{"compound": "SnPd4Te5Se5", "space_group": "P3m1", "system": "-0.75% uniaxial strain along [1-100]", "method": "r²SCAN+rVV10", "cell length a [Å]": 3.925, "unit-cell parameter c [Å]": 25.96, "calculated density [g/cm^3]": 7.523, "average distance from each atom to its closest neighbor [Å]": 2.669, "distance from selenium to the closest atom in its first coordination shell [Å]": 2.559, "maximum distance from Se to its first-shell neighbors [Å]": 2.591}
{"compound": "Sr2PNbO6", "space_group": "P4/mmm, No. 123", "method": "SevenNet-l3i5 (machine-learned potential)", "elastic stiffness constant C44 [GPa]": 64.95}